Calculated properties

Q: What does rev-vdW-DF2 give for an isolated sheet of AgSbGa₂S₅ (P3m1) (2-layer slab)?
A: The mean nearest-neighbour distance is 2.407 Å, the thickness between the outermost atoms is 28.54 Å and the average layer-to-layer distance is 15.81 Å.